(100)-oriented KFeAgF<sub>6</sub> surface [C2], 5.9 Å thick film | PET-OMat-S (machine-learned potential) | surface energy σ: 0.31 J m⁻²
HfSnGe2O8 [Cmmm], (100) surface, 9.7 Å film | r²SCAN+rVV10 | surface energy σ: 1.54 J m⁻²
(110)-oriented BaPt<sub>2</sub>Sb<sub>2</sub> surface [C2/m], 19.1 Å thick film | HSE03 (remark: doubtful: it includes the strain energy of another functional's geometry) | surface energy σ: 0.59 J m⁻²
(110)-oriented Mg<sub>4</sub>Ag<sub>5</sub>Bi surface [P4/mmm], 7.1 Å thick film | PBEsol | surface energy σ: 0.80 J m⁻²
(10-10)-oriented SrZn<sub>2</sub> surface [P6<sub>3</sub>/mmc], 15.0 Å thick film | r2SCAN (remark: doubtful: it includes the strain energy of another functional's geometry) | surface energy σ: 0.55 J m⁻²
(010)-oriented Ba<sub>3</sub>LaO<sub>4</sub> surface [C2/m], 7.5 Å thick film | SevenNet-0 (machine-learned potential) | surface energy σ: 0.35 J m⁻²
Y3NiAl3Ge2 [P-62m], (10-10) surface, 6.0 Å film | r2SCAN | surface energy σ: 1.23 J m⁻²
NaO [Cmce], (110) surface, 4.3 Å film | N12-SX (remark: doubtful: it includes the strain energy of another functional's geometry) | surface energy σ: 0.56 J m⁻²
(001)-oriented Sb<sub>5</sub>Se<sub>8</sub> surface [F-43m], 5.8 Å thick film | TM (remark: doubtful: it includes the strain energy of another functional's geometry) | surface energy σ: 0.15 J m⁻²
(100)-oriented LaYBi surface [P4/nmm], 4.6 Å thick film | HISS (remark: doubtful: it includes the strain energy of another functional's geometry) | surface energy σ: 0.91 J m⁻²
Ga4BP4Sb [R3m], (11-20) surface, 3.8 Å film | LDA (remark: doubtful: it includes the strain energy of another functional's geometry) | surface energy σ: 0.52 J m⁻²
(100)-oriented LaTaGe surface [P4/nmm], 8.1 Å thick film | MACE-MPA-0 (machine-learned potential) | surface energy σ: 1.32 J m⁻²
(11-20)-oriented Sc<sub>4</sub>Zn<sub>3</sub>Al surface [R-3m], 7.0 Å thick film | PET-OMAD-S (machine-learned potential) | surface energy σ: 1.35 J m⁻²
(110)-oriented Ti<sub>3</sub>Nb<sub>2</sub>Ru<sub>5</sub> surface [P4/mmm], 4.3 Å thick film | PBEsol | surface energy σ: 2.44 J m⁻²
Ba3Ga2Si4 [C2/m], (001) surface, 8.8 Å film | PBEsol | surface energy σ: 0.64 J m⁻²
(110)-oriented Pb<sub>2</sub>SSe surface [I4<sub>1</sub>/amd], 8.5 Å thick film | r2SCAN | surface energy σ: 0.28 J m⁻²